## pristine (111) facet of Ni, ordered monolayer of the phosphonic acid C10H6F17O3P (R-PO(OH)2 → RPO3H* + ½ H2, R = 1H,1H,2H,2H-perfluorodecyl), molecules packed at 3.21 per nm², 1 to a cell
rev-vdW-DF2 results
remark: not checked against measurements; uncertain by about 0.2 μB
spin moment of the ferromagnetic slab after coating minus that before: 0.2 μB per molecule